A (11-20) slab of ordered Mg₀.₅Zn₀.₅S (space group R3m) (thickness t = 7.8 Å) was studied in PET-OMAD-S (machine-learned potential), where its surface formation energy equals 0.53 J m⁻².